DFT results

BaGeTeO6 (P-6c2, hexagonal), V_Te; HSE06; transition level above valence band (-2/-4) 4.38 eV; transition level below conduction band (-2/-4) 0.57 eV
CaP (P-62m), S on P's site, site 4h at 1/3 2/3 0.2; HSE06 (remark: further charges may be stable); transition level above valence band (+1/0) 0.03 eV; transition level below conduction band (+1/0) 0.98 eV; transition level above valence band (0/-1) 0.10 eV; transition level below conduction band (0/-1) 0.91 eV
MgCdSe2 (P-4m2, tetragonal), Li_Mg; DD-RSH-CAM (remark: further charges may be stable); transition level above valence band (+1/-1) 0.82 eV; transition level below conduction band (+1/-1) 2.38 eV
La2O2Te (I4/mmm), N on O's site; HSE06; transition level above valence band (0/-1) 0.02 eV; transition level below conduction band (0/-1) 2.76 eV